DFT results

formula & space group & system & method & result \\
\hline
Ge$_{2}$Sn$_{5}$Si & Cmm2 & +1.5% biaxial strain in the (001) plane & DFT-r2SCAN & longest center-to-vertex distance in the Si coordination polyhedron 2.646 Å; strain perpendicular to the (001) plane -1.556 % \\
Ge$_{3}$Si & Pmma & -3% biaxial strain in the (010) plane & DFT-r2SCAN & longest center-to-vertex distance in the Si coordination polyhedron 2.391 Å; strain perpendicular to the (010) plane 1.506 % \\
Cu$_{2}$SiS$_{3}$ & Cmc2$_{1}$ & +1% uniaxial strain along [100] & DFT-r2SCAN & longest center-to-vertex distance in the Si coordination polyhedron 2.249 Å; mean transverse strain ε$_{trans}$ -0.276 % \\
VHfSi$_{2}$O$_{7}$ & C2 & at 3 GPa & DFT-HSE06 & longest center-to-vertex distance in the Si coordination polyhedron 1.630 Å; change in cell volume -1.790 % \\
Si$_{4}$GeSn$_{3}$ & Cmm2 & - & DFT-r2SCAN & longest center-to-vertex distance in the Si coordination polyhedron 2.589 Å \\
carborundum (SiC) & Imm2 & +3% biaxial strain in the (001) plane & DFT-r2SCAN & longest center-to-vertex distance in the Si coordination polyhedron 1.958 Å; strain perpendicular to the (001) plane -1.253 % \\
orthorhombic tridymite (silicon(IV) oxide) & C222$_{1}$ & -2% biaxial strain in the (100) plane & DFT-HSE06 & longest center-to-vertex distance in the Si coordination polyhedron 1.612 Å; strain perpendicular to the (100) plane -0.971 % \\
SiGe & Pmma & +3% biaxial strain in the (010) plane & DFT-r2SCAN & longest center-to-vertex distance in the Si coordination polyhedron 2.426 Å; strain perpendicular to the (010) plane -1.106 % \\